DFT results

DFT (PBEsol) run on (101) surface of α-cristobalite SiO2 with 4.9 Q³ silanols/nm², band of the antisymmetric C-H stretch of CH3 bonded to O (2 modes per cell) at the reacting site after the step O-HfCl3* + MeOH → O-HfCl2(OMe)* + HCl (earlier: HfCl4 binds at O-H and loses Cl as HCl), lateral cell size 1.6 nm² (remark: such values missed their lab check in r2SCAN+rVV10; the product may have lower forms) finished: ω_harm (intensity-weighted mean) = 3008 1/cm